Q: What does HISS give for Mg replacing B (Mg<sub>B</sub>) in cubic BN (net magnetization 2 μB (q = +1), 1 μB (q = 0)) (remark: this method missed its lab check)?
A: The (+/0) CTL above the VBM is 0.16 eV and the (+/0) CTL below the CBM is 6.49 eV.

Task: estimate the DFT-HSE06 result for Cr on Ge's site in Ge4Se3S [P-1] (an ordered alloy, on the 2i site with 1 S + 2 Se neighbours at a mean 2.53 Å) (remark: less sure for a partly filled d or f shell; this method missed its lab check).
Answer: (0/-) CTL above the VBM 1.34 eV and (0/-) CTL below the CBM 0.12 eV

Q: What does r2SCAN with HSE06 band edges give for Mn replacing B (Mn<sub>B</sub>) in c-BP (remark: less sure for a partly filled d or f shell; a charge may not be stable; this method missed its lab check)?
A: The (0/-) CTL above the VBM is 1.89 eV and the (0/-) CTL below the CBM is 0.08 eV.

Q: What does DFT-HSE06 give for interstitial W in HfSiO4 [I41/amd] (remark: a lower state may be missing; spin-orbit coupling matters here, and is left out; less sure for a partly filled d or f shell; a charge may not be stable; the host's gap may be too narrow; this method missed its lab check)?
A: The (5+/4+) CTL above the VBM is 2.52 eV, the (5+/4+) CTL below the CBM is 4.72 eV, the (4+/3+) CTL above the VBM is 2.75 eV and the (4+/3+) CTL below the CBM is 4.49 eV.

Q: What does DFT-HSE06 give for Ta replacing Al (Ta<sub>Al</sub>) in Al<sub>7</sub>BN<sub>8</sub> [Cm, no. 8] (alloy with ordered site occupancy, 4b crystallographic site with 4 adjacent nitrogen atoms, 1.90 Å away on average) (remark: spin-orbit coupling matters here, and is left out; less sure for a partly filled d or f shell; the carriers may be the host's own; a charge may not be stable; the host's gap may be too narrow)?
A: The (-/2-) CTL above the VBM is 4.74 eV and the (-/2-) CTL below the CBM is 0.31 eV.

Q: What does DD-RSH-CAM give for Mg replacing Ga (Mg<sub>Ga</sub>) in monoclinic Ga<sub>2</sub>O<sub>3</sub> (at the 4i position with 6 O nearest neighbours at 2.00 Å on average) (remark: the carriers may be the host's own; a charge may not be stable; the host's gap may be too wide; this method missed its lab check)?
A: The (+/0) CTL above the VBM is 1.82 eV and the (+/0) CTL below the CBM is 3.90 eV.

Task: estimate the G0W0 from r2SCAN + r2SCAN relaxation energies result for Pt replacing Al (Pt<sub>Al</sub>) in InAl<sub>3</sub>P<sub>4</sub> [P-43m, no. 215] (ordered alloy) (remark: spin-orbit coupling matters here, and is left out; less sure for a partly filled d or f shell; a charge may not be stable; the host's gap may be too narrow; a doubtful quasiparticle; not converged with the cell's size; not checked against measurements).
Answer: (2+/+) CTL above the VBM 0.14 eV

Task: estimate the G0W0 from r2SCAN + r2SCAN+rVV10 relaxation energies result for Pt replacing Al (Pt<sub>Al</sub>) in GaAlSb<sub>2</sub> [P-4m2, no. 115] (ordered alloy) (remark: spin-orbit coupling matters here, and is left out; less sure for a partly filled d or f shell; a charge may not be stable; not converged with the cell's size; not checked against measurements).
Answer: (-/2-) CTL above the VBM 1.04 eV

Q: What does DD-RSH-CAM give for C replacing O (C<sub>O</sub>) in MgZnO<sub>2</sub> [Pmc2<sub>1</sub>, no. 26] (ordered alloy, Wyckoff position 2a, neighbors: 2 Mg + 2 Zn, mean distance 1.98 Å) (remark: a charge may not be stable; the host's gap may be too wide)?
A: The (4+/3+) CTL above the VBM is 2.96 eV, the (4+/3+) CTL below the CBM is 2.77 eV, the (3+/2+) CTL above the VBM is 3.17 eV and the (3+/2+) CTL below the CBM is 2.56 eV.

Q: What does dielectric-dependent range-separated hybrid r2SCAN give for Fe_Zr in free-standing monolayer 1T-ZrS<sub>2</sub> (remark: one charge is never the lowest in HSE06 (negative U); such values missed their lab check)?
A: The (+/0) CTL above the VBM is 0.85 eV, the (+/0) CTL below the CBM is 2.01 eV, the (+1/0) transition level referenced to vacuum is -6.65 eV, the (0/-) CTL above the VBM is 1.02 eV, the (0/-) CTL below the CBM is 1.84 eV and the (0/-1) transition level referenced to vacuum is -6.49 eV.

Task: estimate the PBEsol on r2SCAN geometries result for interstitial Rh in densified vitreous SiO<sub>2</sub> (mean over the most stable site of each cell) (remark: not checked against measurements; the glass is a bond-switching model).
Answer: (2+/+) CTL above the VBM 1.12 eV, (+/0) CTL above the VBM 2.60 eV and (0/-) CTL above the VBM 3.73 eV

Task: estimate the HISS result for the complex formed by Ti replacing Hf and a vacant O site (Ti<sub>Hf</sub>–Vac<sub>O</sub>) in m-HfO<sub>2</sub> (3-fold Hf-coordinated O site, mean distance 2.08 Å, total magnetic moment 2 μB for q = 0 and 1 μB for q = -1, metastable configuration for q = -1) (remark: this method missed its lab check).
Answer: (0/-) CTL above the VBM 5.19 eV and (0/-) CTL below the CBM 1.39 eV

Task: estimate the r2SCAN+rVV10 result for adsorbed In atom (In_ad) on free-standing monolayer 1T-SnSe<sub>2</sub> (remark: a shallow level, mostly set by the cell's size; depends on the cell's size; such values missed their lab check).
Answer: (+/0) CTL above the VBM 0.76 eV, (+/0) CTL below the CBM 0.34 eV and (+1/0) transition level referenced to vacuum -5.58 eV

Task: estimate the HISS result for C replacing O (C<sub>O</sub>) in monoclinic ZrO<sub>2</sub> [P2<sub>1</sub>/c, no. 14] (O site, CN = 3 (Zr), d<sub>avg</sub> = 2.09 Å, M = 0 μB (q = +4), 1 μB (q = +3)) (remark: it has rearranged away from the named sites; this method missed its lab check).
Answer: (4+/3+) CTL above the VBM 3.12 eV and (4+/3+) CTL below the CBM 3.02 eV

Task: estimate the DFT-HSE06 result for the complex formed by substitutional Bi and substitutional S (Bi<sub>Ge</sub>–S<sub>Ge</sub>) in Ge-I (net magnetization 0 μB (q = +1), 1 μB (q = 0)) (remark: it has rearranged away from the named sites; one charge is never the lowest (negative U)).
Answer: (+/0) CTL above the VBM 0.71 eV and (+/0) CTL below the CBM 0.08 eV

Task: estimate the DFT-HSE06 result for K on Sc's site in ScAl7N8 [Cm] (an ordered alloy) (remark: the host's gap may be too narrow).
Answer: (2+/+) CTL above the VBM 0.74 eV, (2+/+) CTL below the CBM 4.61 eV, (+/0) CTL above the VBM 1.43 eV, (+/0) CTL below the CBM 3.91 eV, (0/-) CTL above the VBM 1.92 eV and (0/-) CTL below the CBM 3.42 eV

Q: What does DD-r2SCAN give for the complex formed by Mn replacing Ga and a vacant N site (Mn<sub>Ga</sub>–Vac<sub>N</sub>) in α-GaN (net magnetization 5 μB (q = 0), 4 μB (q = -1))?
A: The (0/-) CTL above the VBM is 3.30 eV and the (0/-) CTL below the CBM is 0.39 eV.

Task: estimate the r2SCAN with HSE06 band edges + a polaron self-interaction correction result for Be replacing Si (Be<sub>Si</sub>) in ZrSiO<sub>4</sub> [I4<sub>1</sub>/amd, no. 141] (remark: a charge may not be stable; the host's gap may be too narrow; the carriers probably lie mostly on the host's atoms).
Answer: (-/2-) CTL above the VBM 1.82 eV and (-/2-) CTL below the CBM 4.62 eV

Q: What does dielectric-dependent range-separated hybrid r2SCAN give for Cl-substitutional P in freestanding ML BiOCl (remark: such values missed their lab check)?
A: The (2+/2-) CTL above the VBM is 3.10 eV, the (2+/2-) CTL below the CBM is 1.83 eV and the (+2/-2) transition level referenced to vacuum is -5.71 eV.

Q: What does rev-vdW-DF2 give for a vacancy of In beside an adatom of H in free-standing monolayer InSe (remark: such values missed their lab check)?
A: The (0/-) CTL above the VBM is 1.81 eV, the (0/-) CTL below the CBM is -0.34 eV, the (0/-1) transition level referenced to vacuum is -4.35 eV, the (-/2-) CTL above the VBM is 2.11 eV, the (-/2-) CTL below the CBM is -0.65 eV and the (-1/-2) transition level referenced to vacuum is -4.04 eV.

Task: estimate the DD-r2SCAN result for the complex formed by Cl replacing O and Hf replacing Al (Cl<sub>O</sub>–Hf<sub>Al</sub>) in alpha-Al<sub>2</sub>O<sub>3</sub> [R-3c, no. 167] (charge-state-specific ground-state geometry) (remark: the pair may not be bound; not checked against measurements).
Answer: (2+/+) CTL above the VBM 7.10 eV, pressure coefficient of the (+2/+1) charge transition level with respect to the valence band edge 5 meV/GPa and pressure coefficient of the (+2/+1) transition level relative to the conduction band, as depth below the CBM 45 meV/GPa

Q: What does DFT-r2SCAN give for the Se–vacancy pair (Se<sub>Si</sub>–Vac<sub>Si</sub>) in diamond cubic Si (charge-state-specific ground-state geometry) (remark: the spin is unsure)?
A: The (+/0) CTL above the VBM is 0.33 eV, the pressure coefficient of the (+1/0) charge transition level with respect to the valence band edge is 3 meV/GPa and the pressure coefficient of the (+1/0) transition level relative to the conduction band, as depth below the CBM is -20 meV/GPa.

Task: estimate the r2SCAN with HSE06 band edges result for Ag replacing Y (Ag<sub>Y</sub>) in yttrium aluminum garnet (Y<sub>3</sub>Al<sub>5</sub>O<sub>12</sub>) (remark: less sure for a partly filled d or f shell; the host's gap may be too narrow).
Answer: (+/0) CTL above the VBM 1.03 eV, (+/0) CTL below the CBM 5.22 eV, (0/-) CTL above the VBM 1.87 eV, (0/-) CTL below the CBM 4.38 eV, (-/2-) CTL above the VBM 3.09 eV and (-/2-) CTL below the CBM 3.16 eV

Q: What does PBEsol on r2SCAN geometries give for a single Co interstitial in H-free a-SiOC containing 9% C (mean over the most stable site of each cell) (remark: not checked against measurements; the glass is a bond-switching model)?
A: The (2+/+) CTL above the VBM is 0.94 eV.

Task: estimate the HISS result for the complex formed by N replacing O and a vacant Zn site (N<sub>O</sub>–Vac<sub>Zn</sub>) in InGaZnO<sub>4</sub> [P2/m, no. 10] (cations ordered, before electron capture at the O site with 3 In + 1 Zn (2.12 Å mean bond length), after it at the O site with 2 Ga + 2 Zn (1.99 Å mean bond length), net moment 0 μB at charge +3 and 1 μB at charge +2) (remark: it has rearranged away from the named sites; the same atoms are lower as another defect; an unsure charge correction; this method missed its lab check).
Answer: (3+/2+) CTL above the VBM 2.16 eV and (3+/2+) CTL below the CBM 1.88 eV

Task: estimate the DD-PBE0 on r2SCAN geometries result for an extra Ni atom in hydrogenated amorphous carbon (a-C:H) with 36% H (mean over cells' lowest sites) (remark: not checked against measurements; the glass is a bond-switching model; charge or spin leaves the guest in some cells; an electronic state is unsure; inside a band).
Answer: (2+/+) CTL above the VBM -1.00 eV

Task: estimate the r2SCAN with HSE06 band edges result for Sc replacing B (Sc<sub>B</sub>) in cubic BAs [F-43m, no. 216] (remark: not converged with the cell's size; less sure for a partly filled d or f shell; a charge may not be stable).
Answer: (2+/+) CTL above the VBM 0.06 eV and (2+/+) CTL below the CBM 1.77 eV

Task: estimate the HSE06 + a hydrogenic model with r2SCAN's band mass result for Gd on Mg's site in MgZn7Se8 [F-43m] (an ordered alloy) (remark: the host's gap may be too narrow; this method missed its lab check; 4f levels left out).
Answer: (+/0) CTL above the VBM 2.47 eV and (+/0) CTL below the CBM 0.02 eV

Task: estimate the DFT-HSE06 result for Ir replacing Ba (Ir<sub>Ba</sub>) in rhombohedral BaTiO<sub>3</sub> [R3m, no. 160] (remark: spin-orbit coupling matters here, and is left out; less sure for a partly filled d or f shell; a charge may not be stable; the host's gap is unsure).
Answer: (4+/3+) CTL above the VBM 1.14 eV, (4+/3+) CTL below the CBM 3.02 eV, (3+/2+) CTL above the VBM 1.22 eV, (3+/2+) CTL below the CBM 2.94 eV, (2+/+) CTL above the VBM 1.27 eV and (2+/+) CTL below the CBM 2.88 eV

Task: estimate the DFT-r2SCAN result for the complex formed by Al replacing Si and a Si-on-C antisite defect (Al<sub>Si</sub>–Si<sub>C</sub>) in 4H-SiC [P6<sub>3</sub>mc, no. 186] (on the quasi-cubic site of C and the quasi-cubic site of Si, net spin 0 μB at charge +1 and 1 μB at charge 0) (remark: this method missed its lab check).
Answer: (+/0) CTL above the VBM 0.38 eV and (+/0) CTL below the CBM 2.22 eV

Q: What does DFT-r2SCAN give for Ni replacing Mg (Ni<sub>Mg</sub>) in rock-salt MgO (charge-state-specific ground-state geometry) (remark: not checked against measurements)?
A: The (+/0) CTL above the VBM is 0.72 eV, the pressure coefficient of the (+1/0) charge transition level with respect to the valence band edge is 6 meV/GPa and the pressure coefficient of the (+1/0) transition level relative to the conduction band, as depth below the CBM is 55 meV/GPa.

Task: estimate the r2SCAN+rVV10 + SOC result for paired Nb_W and C_S substitutionals at adjacent sites in free-standing monolayer 2H-WS<sub>2</sub> (remark: such values missed their lab check).
Answer: (-/2-) CTL above the VBM 2.08 eV, (-/2-) CTL below the CBM -0.37 eV and (-1/-2) transition level referenced to vacuum -3.65 eV